Calculated properties

When Fe5CoPd2Pt2 [Pmm2, no. 25] is calculated with r2SCAN+rVV10 (remark: doubtful: it includes the strain energy of another functional's geometry), the energy of mixing ΔE_mix (reference states: Fe5CoPt4 and Fe5CoPd4, both in space group Pmmm) is -4.030 meV atom⁻¹.